ordered PdIn0.5Ga0.5 [No. 123] by DFT-PBEsol → density of states within about 0.2 eV of the Fermi level 0.382 states/eV per atom, mean Fermi velocity 7.594 10⁵ m/s, shear modulus (Hill average) 37.03 GPa, Young's modulus (Hill average) 102.3 GPa, elastic constant C11 178.1 GPa, elastic constant C12 130.5 GPa